Simulation summary

SevenNet-0 (machine-learned potential) predicts that InGaO3 [R32] has a formation energy of -1.7 eV/atom.

SevenNet-l3i5 (machine-learned potential) gives ordered Li0.5Na1.5O [R-3m] a lowest ω_opt(Γ) (< 0 if imaginary) of -86.28 cm^-1.

r2SCAN+D4 gives HInO2 [Pmn21] (-3.6% biaxial strain in the (001) plane, other dimensions held) a strain energy Es of 30.17 meV atom⁻¹ and an average in-plane stress (σxx + σyy)/2 (tensile > 0) of -13.94 GPa.

PBEsol predicts that antifluorite Mg2C has a static εr of 17.

LDA predicts that SnSi7 [I-42m] has a compression modulus of 85 GPa.

PBE gives CaSr2O3 [P-3m1] (-2.4% equibiaxial strain in (0001)) a static εr of 17.

MACE-MPA-0 (machine-learned potential) gives TaBiPb2O6 [Pmna] a formation energy of -1.8 eV/atom.

GLLB-SC predicts that Hf3Na2Cl8 [R3m] has a mh* (harmonic average over directions) of 2.190 mₑ.